Computed values

| Formula | Space group | Case | Method | Remark | Result |
|---|---|---|---|---|---|
| bare Ru(0001) | - | O atom (bonded to C and Al, and to Ru of the surface) of intact adsorbed AlMe2(OiPr), coverage 0.99 per nm² | r2SCAN+rVV10 | at best metastable, as a reacted form is lower | bond length O-C 1.43 Å; bond length O-Al 1.77 Å; bond length O-Ru (to the surface) 2.19 Å; height above the adsorbate-free surface's top heavy atom 2.2 Å |
| Si(100)-(2×1):H,OH with one of each on every dimer and all OH along the same edge of the row | - | O atom (in C3H6O2; bonded to C, and to Si of the surface) of reacted EtCOOH (inserted into a surface Si-Si bond), surface concentration Γ = 0.85 nm⁻² | r2SCAN+rVV10 | other products may be lower | bond length O-C 1.39 Å; bond length O-Si (to the surface) 1.66 Å; height above the adsorbate-free surface's top heavy atom -0.4 Å |
| 4H-CSi | P6_3mc, No. 186 | pair made of an O substitutional on C and an interstitial O atom (O_C–O_i), polytype 4H, total charge Q = +2, local symmetry Cs | DFT-r2SCAN | - | bond length O-C (at the defect) 1.456 Å; mean distance from O to 3 Si neighbours (for the defect's O nearest to Si) 1.814 Å; net spin moment 0 μB |
| bare RuAl(110) surface | - | O atom (in CO; bonded to C) of reacted Cr(CO)6 (split into C5CrO5 (on Al and Ru) and CO (on Al and Ru)), surface concentration Γ = 1.00 nm⁻² | r2SCAN+rVV10 | other products may be lower | bond length O-C 1.18 Å; height above the adsorbate-free surface's top heavy atom 2.6 Å |
| adsorbate-free Rh(111) | - | O atom (bonded to C, and to 2 Rh of the surface) of intact adsorbed HCHO, surface concentration Γ = 1.01 nm⁻² | r2SCAN+rVV10 | - | bond length O-C 1.38 Å; bond length O-Rh (to the surface) 2.12 Å; height above the adsorbate-free surface's top heavy atom 1.7 Å |
| adsorbate-free W(110) | - | O atom (in CO; bonded to C) of reacted Mo(CO)6 (split into C5MoO5 (on W) and CO (on W)), surface concentration Γ = 0.88 nm⁻² | r2SCAN+rVV10 | other products may be lower | bond length O-C 1.18 Å; height above the adsorbate-free surface's top heavy atom 2.8 Å |
| α-cristobalite SiO2(101) with 4.9 single silanols per nm² | - | O atom (bonded to C and Al) of intact adsorbed Al(OMe)3, coverage 0.61 per nm² | r2SCAN+rVV10 | - | bond length O-C 1.40 Å; bond length O-Al 1.69 Å; height above the adsorbate-free surface's top heavy atom 2.8 Å |
| NiSi(010) (clean surface, Pnma indexing, b = shortest axis) | - | O atom (in C2F3O; bonded to C, and to Si of the surface) of reacted CF3COOH (split into OH (on Si) and C2F3O (on Ni and Si)), surface concentration Γ = 0.89 nm⁻² | r2SCAN+rVV10 | the thin slab distorts; the surface is metastable, as it has a lower form; other products may be lower | bond length O-C 1.39 Å; bond length O-Si (to the surface) 1.67 Å; height above the adsorbate-free surface's top heavy atom 1.4 Å |
| (0001)-oriented β-Si3N4 with surface concentrations of 6.0 × 10¹⁴ NH2/cm² and 6.0 × 10¹⁴ NH/cm² | - | O atom (in C5HF6O2, which has no bond to the surface; bonded to C; accepting an H bond from N; one of 2 alike) of reacted hexafluoroacetylacetone (enol) (split into C5HF6O2 (with no bond to the surface) and H (on N)), surface concentration Γ = 0.67 nm⁻² | r2SCAN+rVV10 | other products may be lower | bond length O-C 1.24 Å; hydrogen-bond length from H to its acceptor (accepted from N) 2.08 Å; height above the adsorbate-free surface's top heavy atom 2.0 Å |
| Mo(110), with half a layer of O in threefold hollows (2×1) | - | O atom (bonded to C, and to Mo of the surface) of intact adsorbed tricarbonyl(2,3-dimethylbutadiene)ruthenium, coverage 0.89 per nm² | r2SCAN+rVV10 | at best metastable, as a reacted form is lower | bond length O-C 1.25 Å; bond length O-Mo (to the surface) 2.21 Å; height above the adsorbate-free surface's top heavy atom 1.1 Å |
| OH-terminated m-HfO2(-111) (terminal OH: 2.3 nm⁻², bridging OH: 2.3 nm⁻²) | - | O atom (bonded to C and Si, and to Hf of the surface; one of 2 alike) of intact adsorbed Si(nPr)(OMe)3, surface concentration Γ = 0.76 nm⁻² | r2SCAN+rVV10 | - | bond length O-C 1.43 Å; bond length O-Si 1.81 Å; bond length O-Hf (to the surface) 2.21 Å; height above the adsorbate-free surface's top heavy atom 0.4 Å |
| adsorbate-free Ir(111) | - | O atom (in CO; bonded to C) of the adsorbed product of the step CoCp(CO)2 → Co(C5H5)(CO)* + CO*, surface concentration Γ = 0.98 nm⁻² | r2SCAN+rVV10 | the product may have lower forms | bond length O-C 1.19 Å; height above the adsorbate-free surface's top heavy atom 2.6 Å |
| bare NiAl(110) surface | - | O atom (bonded to C and Ti, and to Al of the surface; one of 3 alike) of intact adsorbed Ti(OMe)4, surface concentration Γ = 1.08 nm⁻² | r2SCAN+rVV10 | - | bond length O-C 1.43 Å; bond length O-Ti 2.02 Å; bond length O-Al (to the surface) 1.88 Å; height above the adsorbate-free surface's top heavy atom 2.0 Å |
| gaseous (cyclopentadienyl)trimethoxotitanium (TiCp(OMe)3) | - | O atom (bonded to C and Ti; one of 3 alike), isolated molecule | r2SCAN+rVV10 | - | bond length O-C 1.39 Å; bond length O-Ti 1.82 Å |
| adsorbate-free Co(0001) | - | O atom (bonded to C, and to Co of the surface; one of 3 alike) of intact adsorbed Mo(CO)6, surface concentration Γ = 1.19 nm⁻² | r2SCAN+rVV10 | at best metastable, as a reacted form is lower | bond length O-C 1.23 Å; bond length O-Co (to the surface) 2.09 Å; height above the adsorbate-free surface's top heavy atom 2.1 Å |
| amorphous Al2O3 surface with OH at an areal density of 7.2 nm⁻² | - | O atom (bonded to C, and to Al of the surface) of intact adsorbed hexafluoroacetylacetone (enol), surface concentration Γ = 0.90 nm⁻² | r2SCAN+rVV10 | one small patch, and a learned potential made the glass; the surface is metastable, as it has a lower form | bond length O-C 1.25 Å; bond length O-Al (to the surface) 1.91 Å; height above the adsorbate-free surface's top heavy atom -0.1 Å |